| Formula | Space group | Method | Volume [Å^3/atom] |
|---|---|---|---|
| H₄K₃Na | Pm3̄m | DFT-PBEsol | 20.2 |
| RuCu2Al3 | P4/mmm | DFT (LDA) | 12.7 |